Computed values

r2SCAN+U run on V5F12 [C2, no. 5] finished: density = 3.91 g/cm³
r2SCAN+D4 run on thionyl chloride [C2, no. 5] finished: density = 2.07 g/cm³, energy above competing phases = 195 meV/atom
r²SCAN run on ThAlGe [I41md] finished: net magnetic moment = 0.00 μB per atom
a learned potential, on a structure that the potential relaxed and DFT didn't run on Re4Mn3Sr3O20 [R3, no. 146] finished: volume by a learned potential, on a structure that it relaxed and DFT didn't = 14.46 Å³ per atom, formation energy by a learned potential, on a structure that it relaxed and DFT didn't = -2.099 eV per atom, energy above rivals by a learned potential, on a structure that it relaxed and DFT didn't = 74 meV per atom